Simulation summary

wurtzite Al0.67Sc0.33N with P on 2.08% of the anion sites (stress-free, one quasi-random Al32Sc16PN47 cell) was studied in DFT (r2SCAN) (remark: not checked against measurements), where its cell length a equals 3.283 Å and its c lattice parameter equals 5.020 Å.

Within B2GP-PLYP-D3(BJ)//ωB97X-D3(BJ), the gas-phase dissociative electron attachment e⁻ + GeCl3(OiPr) → GeCl2(OiPr)⁻ + Cl (remark: not checked against measurements) is found to have a thermochemical onset at 0 K of 0.37 eV.

Within scalar-relativistic r²SCAN, the isolated neutral Nb–Sn diatomic system (lowest electronic state found, the interaction energy over the bare nuclei's repulsion) (remark: not checked against measurements) is found to have an interatomic screening function at 0.35 Å separation of 0.0968, an interatomic screening function at 0.4 Å separation of 0.0759, an interatomic screening function at 0.45 Å separation of 0.0609, an interatomic screening function at 0.5 Å separation of 0.0501, an interatomic screening function at 0.6 Å separation of 0.0347 and an interatomic screening function at 0.7 Å separation of 0.0238.

scission of surface-bound Al(C2H5)3Cl into surface-bound Al(C2H5)2Cl and C2H5 on the Al/Rh termination of RhAl(110) was studied in r²SCAN+rVV10//rev-vdW-DF2 (remark: this method puts whole depositions too far uphill), where its ΔE_rxn (species adsorbed separately) equals -0.85 eV.

Within optB88-vdW//rev-vdW-DF2, scission of surface-bound Ir(C2H4)(CO)3 into surface-bound Ir(CO)3 and C2H4 on the Al/Ir termination of IrAl(110) (remark: this method puts whole depositions too far uphill) is found to have a ΔE_rxn (species adsorbed separately) of -0.38 eV.

The Si_N defect in ordered In0.125Al0.875N (Cm) (an ordered alloy, on the 2a site with 4 Al neighbours at a mean 1.94 Å) was studied in DD-RSH-CAM, where its nearest-neighbour distance d_NN of Si (neighbour: N), charge +5 equals 1.85 Å, its displacement of Si from the lattice site in charge state +5 equals 1.63 Å, its nearest-neighbour distance d_NN of Si (neighbour: Al), charge +1 equals 2.32 Å, its displacement of Si from the lattice site in charge state +1 equals 0.17 Å, its nearest-neighbour distance d_NN of Si (neighbour: Al), charge 0 equals 2.30 Å and its displacement of Si from the lattice site in charge state 0 equals 0.15 Å.

Within ωB97M-V/SMD//B3LYP-D4, TS2 for NH3-assisted Si–N hydrolysis of Si(NH2)3-N(SiH3)2 (Si3N4 cluster model) in water (3 further explicit waters, etchant at 1 mol/L, associative path; at this point: H transfer) is found to have a Wiberg bond order between the central Si and the leaving N of 0.66, an IAO partial charge of the central Si of 1.69 e and an IAO charge on the leaving N of -1.32 e.

Within rev-vdW-DF2//r²SCAN+rVV10, the reaction Hf(acac)2* + 2 F* → Hf vacancy + HfF2(acac)2(g) at a top Hf atom (originally bonded to 6 F) on glassy HfF4 (1.39 nm² cell) (remark: not checked against measurements; a state may be metastable; one site of one small amorphous model) is found to have an energy required for desorption of the etch product of 2.74 eV.